Calculated properties

Formula & Space group & System & Method & Remark & Result \\
\hline
Mo$_{3}$Nb$_{2}$ & #123 & - & r²SCAN+SOC & - & N(E) within ~0.2 eV of E$_{F}$ 0.583 states/eV per atom \\
MoZrSi (100) & #62 & 3.5 Å film & PBEsol & - & N(E) within ~0.2 eV of E$_{F}$ 0.970 states/eV per atom \\
Ir2Rh7 & P-31m & - & r²SCAN-L & - & N(E) within ~0.2 eV of E$_{F}$ 1.250 states/eV per atom \\
GaIrYLa (010) & #38 & 8.3 Å film & BEEF-vdW & - & N(E) within ~0.2 eV of E$_{F}$ 0.946 states/eV per atom \\
Pd$_{2}$SrGe$_{2}$ (100) & #139 & 6.6 Å film & r2SCAN & - & N(E) within ~0.2 eV of E$_{F}$ 0.499 states/eV per atom \\
NbRuRhAl & - & (110) film, about 8 Å thick, with Cu for the outermost Al & HSEsol & - & N(E) within ~0.2 eV of E$_{F}$ 0.467 states/eV per atom \\
CoCrB (110) & #69 & 3.5 Å film & PBEsol+SOC & doubtful & N(E) within ~0.2 eV of E$_{F}$ 1.002 states/eV per atom; highest spin magnetic moment among all atomic sites 2.719 μB; largest absolute orbital contribution to an atom's magnetic moment 0.060 μB \\
titanium(IV) sulfide & #160 & - & v2-sregTM & - & N(E) within ~0.2 eV of E$_{F}$ 0.554 states/eV per atom; Fermi-surface average of v$_{F}$ 1.293 10⁵ m/s \\